Calculated properties

crystal  symmetry  system  functional  result
MgZnSe2  P3m1  -  PET-MAD-S 1.6 (machine-learned potential)  lowest ω_opt(Γ) (< 0 if imaginary) 56.40 cm⁻¹; κ_l,avg (300 K) 14.86 W/m-K; lattice thermal conductivity κ_⊥ (normal to c) at 300 K 15.63 W/m-K; κ_L along the c axis at 300 K 13.32 W/m-K; Tr(κ_L)/3 at 300 K with zero isotopic mass variance 16.03 W/m-K
LiYTe2  R-3m, No. 166  -  GGA-PBEsol  lowest ω_opt(Γ) (< 0 if imaginary) 93.46 cm⁻¹; relative permittivity ε_r (electronic contribution, averaged over directions) 9.143; mean linear thermal expansivity at 300 K 21.57 ppm/K; linear thermal expansivity normal to the c-axis at 300 K 18.96 ppm/K; α_c at 300 K 26.81 ppm/K; thermodynamic Grüneisen parameter γ_th at 300 K 1.602
InGaO3 II  -  at 9 GPa  GGA-PBEsol  lowest ω_opt(Γ) (< 0 if imaginary) 84.12 cm⁻¹
LiNO3 (lithium nitrate)  R-3c, No. 167  +2.4% biaxial strain in the (0001) plane  GGA-PBEsol  lowest ω_opt(Γ) (< 0 if imaginary) 122.0 cm⁻¹